1. interface of BaZr0.5Sn0.5O3 with BaZr0.5Ge0.5O3, (001) orientation, at the in-plane lattice constant of BaZr0.5Ge0.5O3: a dielectric-dependent hybrid + SOC valence band offset Ev(first layer) − Ev(second layer) -0.326 eV, calculated energy gap of the first layer 6.825 eV, calculated energy gap of the second layer 5.997 eV
2. interface of SrSnO3 with CaHf0.75Ti0.25O3, (001) orientation, at the in-plane lattice constant of SrSnO3: a dielectric-dependent hybrid + SOC valence band offset Ev(first layer) − Ev(second layer) -0.395 eV, calculated energy gap of the first layer 4.281 eV, calculated energy gap of the second layer 4.912 eV
3. β-Al0.25Ga1.75O3/β-Al0.75In0.25GaO3 on β-Al0.75In0.25GaO3(−201): a dielectric-dependent hybrid + SOC (remark: this method failed a lab check: barrier for holes) valence band offset Ev(first layer) − Ev(second layer) -0.087 eV
4. SrZr0.5Hf0.5O3/PbHfO3 on SrZr0.5Hf0.5O3(001): a dielectric-dependent hybrid + SOC valence band offset Ev(first layer) − Ev(second layer) -1.277 eV, calculated energy gap of the first layer 6.167 eV, calculated energy gap of the second layer 3.581 eV